Rh(CH₂CHCH₂)₃ + SiH₃N(CH₃)₂ → Rh(CH₂CHCH₂)₂(N(CH₃)₂) + SiH₃CH₂CHCH₂ (ligand exchange, gas phase) was studied in r²SCAN-D4//ωB97X-D3(BJ) (remark: not checked against measurements), where its ΔHTS (298 K, singlet, step 1 of 2, vs. separated reactants) equals 115.5 kJ/mol.
Within optB88-vdW//rev-vdW-DF2, *SiBrCl₃ → *SiCl₃ + *Br on Mo₃Si(110) (Si-terminated) (remark: the same calculation in rev-vdW-DF2 missed its lab check; an adsorbed state has a lower form, perhaps behind a barrier; DFT didn't follow the whole path) is found to have a reaction barrier measured from the adsorbed reactant of 0.22 eV.
A surface O atom (bonded to 3 Hf, and to Hf of the adsorbate; 1.4 Å below the adsorbate-free surface's top heavy atom) beside reacted HfBr4 (split into Br3Hf (on Hf and O) and Br (on Hf)) on monoclinic HfO₂(1̄11) hydroxylated to 2.3 bridged and 2.3 terminal OH groups/nm² (adsorbed at a surface density of 0.76 × 10¹⁴ per cm²) was studied in HSE06 ΔSCF on r²SCAN+rVV10 geometries (remark: its lab check passed, but had no case like this; other products may be lower), where its O 1s BE (vs. E_vac of the adsorbate-free surface, one-point calibration to experiment) equals 535.50 eV and its O 1s relative binding energy (substrate line set to zero) equals 0.30 eV.
Within harmonic transition-state theory on RPBE//rev-vdW-DF2, the reaction Ti(N(CH3)2)2(NH3)Cl* → Ti(N(CH3)2)2(NH3)* + Cl* on N/Ti-terminated TiN(100) is found to have a decadic logarithm of the forward rate coefficient in s⁻¹ at 200 °C of 6.6, a decadic logarithm of the forward rate coefficient in s⁻¹ at 300 °C of 7.7, a decadic logarithm of the forward rate coefficient in s⁻¹ at 400 °C of 8.5 and a common logarithm of the rate constant of the back reaction in s⁻¹ per site, at 300 °C and unit coverages of 11.0.
Within ωB97M-V//ωB97X-D3(BJ), gaseous FeH2 (name: iron dihydride) is found to have a Fe-centred 3d character of the orbital holding the additional electron in the structurally relaxed anion of 61 %, a Fe-centred 4s character of the orbital holding the additional electron in the structurally relaxed anion of 36 % and a root-mean-square (RMS) radius of the orbital occupied by the extra electron in the geometry-optimized anion of 1.6 Å.
The reaction HfCl4 → HfCl3* + Cl* at a full inhibitor layer of trimethoxy(phenyl)silane (bound by SiPh(OMe)3 → SiC9H13O3* + ½ H2; 1.3 per nm²), less one molecule per cell, on bare W(110) (1.48 nm² cell) was studied in r²SCAN+rVV10, where its partial charge of the reacting W atom at the transition state from Bader analysis equals 0.08 e, its partial charge of the reacting Hf atom at the transition state from Bader analysis equals 1.85 e and its partial charge of the reacting Cl atom at the transition state from Bader analysis equals -0.67 e.
oxygen vacancy near the a-Al₂O₃/a-In₃GaZn₂O₈ interface (2.4 Å into the amorphous In3GaZn2O8 from interface 2, total charge +2, reaction: H in the O vacancy + H on a nearby anion → the vacancy + H2) was studied in r2SCAN meta-GGA (remark: one path at one site in one model; not checked against measurements), where its ETS − EIS equals 0.98 eV, its reverse energy barrier equals 0.40 eV and its total-energy change from initial to final state equals 0.58 eV.
An O atom (bonded to 1 In, 1 Ga and 2 Zn at 1.93 to 2.11 Å) in amorphous indium gallium zinc oxide with an atomic ratio of In:Ga:Zn = 2:1:2 (pristine structure from quench run 3) was studied in r²SCAN with semicore states (remark: such values missed their lab check; a learned potential made the glass), where its ¹⁷O NMR quadrupolar coupling parameter C_Q equals 2.17 MHz.
Within GGA-PBEsol, polar orthorhombic (Pca21) Hf₀.₅Zr₀.₅O₂ with Pb on 9.38% of the cation sites and compensating vacancies on 4.69% of the O sites (cell and ions relaxed to zero stress, single Zr₁₅Hf₁₄Pb₃O₆₁ SQS cell, single-domain state, 1 along the long axis, 3 along P measured from the fluorite phase) (remark: not checked against measurements) is found to have a d33 of -3.1 pm/V, a d31 of -2.4 pm/V, a d32 of -6.5 pm/V, a d15 of -4.5 pm/V, a d24 of 8.7 pm/V and a d33,f piezo coefficient of a clamped thin film (c-axis direction) of -5.67 pm/V.
Within B2GP-PLYP-D3(BJ)//ωB97X-D3(BJ), the gas-phase dissociative electron attachment e⁻ + BCl2(StBu) → BCl2⁻ + StBu (remark: not checked against measurements) is found to have a 0 K thermochemical limit for the reaction of 3.15 eV.
Within transition-state theory on r²SCAN+rVV10, the reaction NH3(g) → NH2* + H* (dissociative adsorption) at two neighbouring rebonded atoms at a step's foot (bare Si and bare Si) on stepped Si(001)-(2×1) with rebonded SB steps, H-terminated except at the reaction site (periodic surface cell, 4.73 nm²) (remark: this method missed its lab check on barriers) is found to have a log10(k/s⁻¹) from the adsorbed state at 400 °C of 11.1, a log10(k/s⁻¹) from the adsorbed state at 600 °C of 11.4, a log10(k/s⁻¹) from the adsorbed state at 800 °C of 11.7 and a log10(k/s⁻¹) from the adsorbed state at 1000 °C of 11.9.
interstitial H in amorphous In-Ga-Zn oxide (In:Ga:Zn = 5:1:3) (168-atom sample no. 4, Fermi level at the conduction band minimum, against ½H2) was studied in DD-PBE0 (remark: a learned potential made the glass; not checked against measurements; includes a lasting rearrangement of the glass), where its minimum E_form over sites (q = -1, hydroxyl next to 2 trapped electrons) equals 0.08 eV.
The reaction O-H* + SiMe3(NEt2) → O-SiMe3* + HNEt2 (SiMe3(NEt2) = (diethylamino)trimethylsilane) on methylated amorphous SiO2 (a model of SiOCH), with 2.8 Si-CH3 and 1.4 OH per nm² (1.45 nm² cell, gas at 10 Pa) was studied in transition-state theory on ωB97M-V//r²SCAN+rVV10 (remark: r2SCAN+rVV10 missed its lab check on sticking probabilities; one patch of a glass that a learned potential made; the slab may have a lower form), where its common logarithm of the net per-site reaction rate in s⁻¹ at 150 °C, competition from other reactions ignored equals 0.5, its common logarithm of the net per-site reaction rate in s⁻¹ at 250 °C, competition from other reactions ignored equals -0.2, its common logarithm of the net per-site reaction rate in s⁻¹ at 350 °C, competition from other reactions ignored equals -0.7 and its common logarithm of the net per-site reaction rate in s⁻¹ at 450 °C, competition from other reactions ignored equals -1.0.
Within r²SCAN-D4//ωB97X-D3(BJ), F atom loss from gaseous NbF₄Cl to form NbF₃Cl (remark: not checked against measurements) is found to have a bond dissociation energy at 0 K of 5.36 eV.
Within r²SCAN-D4//ωB97X-D3(BJ), the reactant complex (RC) for the ligand-exchange reaction SiCl₄ + Al(C₂H₅)₃ → SiCl₃CH₂CH₃ + Al(C₂H₅)₂Cl in the gas phase (multiplicity: singlet) (remark: not checked against measurements) is found to have a ΔH_298 with respect to the isolated reactants of -18.9 kJ/mol.
Within r2SCAN meta-GGA, the 11 O atoms (those within 4 Å of the defect) at an O vacancy holding one H (charge +1; as H on metal; the missing O was bonded to 2 In and 1 Ga; nearest metals Ga at 1.8 Å, In at 2.2 Å, In at 2.4 Å, Ga at 3.4 Å and Zn at 3.5 Å) in amorphous indium gallium zinc oxide with an atomic ratio of In:Ga:Zn = 3:1:2 (remark: not checked against measurements; a learned potential made the glass; without the cell's charged background, about 0.2 eV higher per unit of positive charge) is found to have an average initial-state O 1s core-level binding energy shift relative to the same atoms in the defect-free structure of 0.13 eV.
rock salt AlN with Ca on 12.5% of the cation sites and Si on 12.5% of the cation sites (stress-free, one quasi-random Al36Ca6Si6N48 cell) was studied in GGA-PBEsol (remark: the same calculation in r2SCAN+rVV10 missed its lab check), where its energy referenced to the wurtzite polymorph equals 303.8 meV per formula unit.
Within LAK on r²SCAN geometries, a Ga atom (bonded to 4 O; 3.44 Å from the defect) at interstitial H (charge +1; as a hydroxyl; nearest metals In at 2.7 Å, In at 2.7 Å, Ga at 2.8 Å, In at 2.8 Å and In at 2.9 Å) in amorphous In-Ga oxide (In:Ga = 1:1) (remark: such values missed their lab check; a learned potential made the glass; includes a lasting rearrangement of the glass) is found to have a ⁷¹Ga quadrupole coupling C_Q (eQV_zz/h) of -19.7 MHz.
HI on Al-terminated θ-CuAl₂(001) was studied in r²SCAN+rVV10//rev-vdW-DF2 (remark: the same calculation in rev-vdW-DF2 missed its lab check; some starts fell apart, so it may be short-lived), where its binding energy to the surface (negative if bound) equals -0.31 eV.
HfCl4 adsorbed on a full inhibitor layer of (dimethylamino)trimethylsilane (bound by SiMe3(NMe2) + H* → SiC3H9* + C2H7N; 3.4 per nm²) on amorphous InGaZnO4 with 6.9 OH per nm² (1.16 nm² cell) was studied in optB88-vdW//r²SCAN+rVV10 (remark: not checked against measurements; one patch of a glass that a learned potential made; the slab has a lower form), where its adsorption energy for molecular (undissociated) adsorption, negative if favourable equals -0.49 eV.
Within transition-state theory on r²SCAN+rVV10 with PBEsol's prefactor, a single ruthenium adatom at the Cu-substituted A step (square microfacet) of Ru(0001), Cu in every third edge site (remark: this method missed its lab check on barriers; the slab's magnetism may be an artefact; the added element's arrangement is assumed) is found to have a rate constant k(25 °C) per path for descent of the step by hopping of 0.0058 s⁻¹, a rate constant k(100 °C) per path for descent of the step by hopping of 5.1 s⁻¹, a rate constant k(250 °C) per path for descent of the step by hopping of 12000 s⁻¹ and a rate constant k(400 °C) per path for descent of the step by hopping of 840000 s⁻¹.
Within r2SCAN meta-GGA, vacancy-mediated Zn diffusion in tantalum disilicide (TaSi₂) (P6₂22) (substituting for Si, as a complex with a vacant Si site) is found to have a Bader charge on Zn at the saddle point of -0.32 e, a magnetic moment of Zn at the transition state of 0.0 μB, a transition-state relaxation volume of 3.9 Å³, a closest Zn-Si contact in the saddle-point configuration of 2.39 Å and a closest Zn-Ta contact in the saddle-point configuration of 2.57 Å.
One Kr atom in amorphous porous organosilicate (SiCOH) with a 2:3 molar ratio of methyl groups to silicon (Si₂₇C₁₈O₄₅H₅₄ structural model) (single-cell bottleneck, center-to-nearest-atom distance 2.56 Å in the pristine glass, closest approach 2.92 Å between Kr and H) was studied in PBE0-D3(BJ) on r²SCAN+rVV10 geometries (remark: not checked against measurements; the glass is a bond-switching model), where its permeation activation energy EP (maximum along the most favorable pathway through the glass, measured from the free gas) equals -0.10 eV and its percolation barrier for diffusion through the glass, measured from the deepest site equals 0.15 eV.
Within PBEsol on r²SCAN+rVV10 geometries, rutile TiO₂ with 1 Ti replaced by Ba and 1 oxygen vacancy in a supercell of 8 formula units (most stable of the configurations tested, unstressed, monoclinic Cm, axes as in ideal rutile with a ≤ b) (remark: not checked against measurements; the rutile cell is partly reconstructed) is found to have an average a-axis dynamical effective charge of titanium of 5.00 e, an average Z*bb(Ti) of 5.00 e, a site-averaged BEC of Ti along c of 5.69 e, an average a-axis dynamical effective charge of barium of 2.84 e, an average Z*bb(Ba) of 2.84 e and a site-averaged BEC of Ba along c of 2.88 e.
Within r²SCAN-D4//ωB97X-D3(BJ), the gas-phase dissociative ionization e⁻ + Zn(EtCp)2 → Zn(EtCp) + EtCp⁺ + 2 e⁻ (remark: not checked against measurements; a ground state's spin is unsure) is found to have a 0 K thermochemical limit for the reaction of 10.14 eV.
A Ga atom (neighbours O at 1.80, 1.83, 1.87 and 1.91 Å; nearest metal In at 2.93 Å) in amorphous indium gallium zinc oxide with an atomic ratio of In:Ga:Zn = 4:2:3 (pristine structure from quench run 6) was studied in r2SCAN meta-GGA (remark: not checked against measurements; a learned potential made the glass), where its Ga 1s XPS binding energy shift (initial-state approximation) referenced to the mean of all Ga sites in the defect-free film equals 0.13 eV.
Within HSE06 hybrid DFT, wurtzite-type Al₀.₇₅Sc₀.₂₅N doped with titanium on 8.33% of the cation sites and carbon on 8.33% of the anion sites (fully relaxed, single Al₃₂Sc₁₂Ti₄C₄N₄₄ SQS) is found to have a longitudinal bulk acoustic wave velocity along the c axis, open circuit of 8.91 km/s.
Within harmonic transition-state theory on optB88-vdW//rev-vdW-DF2, the loss of one H atom from adsorbed CCH₂CH₂C to the Ir(211) surface, leaving CCH₂CHC* and H* (remark: the same calculation in rev-vdW-DF2 missed its lab check on barriers) is found to have a decadic logarithm of the forward rate coefficient in s⁻¹ at 200 °C of 3.1, a decadic logarithm of the forward rate coefficient in s⁻¹ at 300 °C of 4.9, a decadic logarithm of the forward rate coefficient in s⁻¹ at 400 °C of 6.1 and a common logarithm of the rate constant of the back reaction in s⁻¹ per site, at 300 °C and unit coverages of 3.4.
SiH₃ adsorbed on the CO-precovered Si-terminated CoSi₂(111) surface (3.6 CO/nm²) (cell cross-section 1.12 nm^2) was studied in RPBE//rev-vdW-DF2 (remark: the same calculation in rev-vdW-DF2 missed its lab check on clean surfaces), where its E_f (vs. SiH₄(g), H₂(g)) equals -0.05 eV and its change in E_ads with respect to the pristine surface (positive = less strongly bound) equals 0.41 eV.
H atom loss from gaseous Si₂H₅Cl to form SiH₃SiHCl (parent molecule: chlorodisilane) was studied in CCSD(T)//ωB97X-D3(BJ) (remark: not checked against measurements), where its bond dissociation energy at 0 K equals 3.77 eV.
Interstitial N in beta-gallia (C2/m) (total magnetic moment 1 μB for q = 0 and 0 μB for q = -1, metastable configuration at q = 0) was studied in r2SCAN meta-GGA (remark: the host also self-traps holes; such energies were too low in their lab check), where its Eem^vert (h⁺ capture, initial q = -1) equals 0.57 eV.
Within ωB97M-V/C-PCM//B3LYP-D4, the NH₃-promoted aqueous-phase hydrolysis of the Al-N linkage in the Al(OH)₂(H₂O)-NHAl(OH)₂(H₂O) cluster representing AlN (hydrolytic pathway, 1 M etchant, 3 added explicit waters) (remark: this method missed its lab check; the metal has fewer neighbors than in many solids, so may react far more easily than its film; the metal may hold too few waters; ωB97M-V's barriers on metals are below measured ones; forms with a further bridge, which can be much lower, were left out) is found to have a ΔG‡ at 25 °C (maximum rise in G from the reactants or any prior minimum) of 43.8 kJ/mol and a base-10 logarithm of the per-bond Eyring rate in s⁻¹ at 25 °C and an etchant concentration of 1 mol L⁻¹ of 5.1.